DFT results

With LAK on r2SCAN geometries, we obtain for an O atom (bonded to 1 In, 1 Ga and 1 Zn; to 1 In, 1 Ga and 2 Zn without the defect; 2.72 Å from the defect) at an O vacancy (charge 0; the missing O was bonded to 2 In and 1 Zn; nearest metals In at 1.6 Å, In at 1.7 Å, Zn at 2.2 Å, Ga at 3.2 Å and Zn at 3.3 Å) in reduced-density amorphous InGaZnO<sub>4</sub> (ρ = 5.24 g cm⁻³) (remark: such values missed their lab check; a learned potential made the glass) a ¹⁷O QCC (C_Q) of 4.31 MHz.